First-principles data

Ni8In4TaTe8 (P6_3/mmc), (0001) surface
functional: DFT (r2SCAN)
Ead (intact CH4, r2SCAN): -0.49 eV

Ir3S8 (R-3), (02-21) surface
functional: DFT (r2SCAN)
Ead (intact CH4, r2SCAN): -0.07 eV